We ran DFT-r2SCAN on the zirconium nitride Zr$_3$N$_2$ (space group R$\bar{3}$m) (remark: without LO-TO splitting) and found that its ω$_{max}$(Γ) is 481 1/cm.

When ScCsGeBr$_6$ (space group P312) is calculated with SevenNet-0 (machine-learned potential), the frequency of the lowest Γ-point optical mode (negative values denote imaginary frequencies) is -39.18 1/cm.